First-principles data

According to hybrid DFT (HSE06), BiMg₂KRbSb (No. 44) (remark: doubtful: it includes the strain energy of another functional's geometry) has an enthalpy of mixing ΔH_mix from the P4mm end members RbKMg₂Bi₂ and RbKMg₂Sb₂ of 1.210 meV atom⁻¹.